DFT results

DFT (LDA) run on boron monoselenide (BSe), 2D form, parallel-stacked bilayer, Se on top of B finished: bilayer E_bind per unit area = 0.114 J m⁻²
rev-vdW-DF2 run on InGaSe2, sheet, two layers, turned 180°, Se over a hollow finished: bilayer E_bind per unit area = 0.247 J m⁻²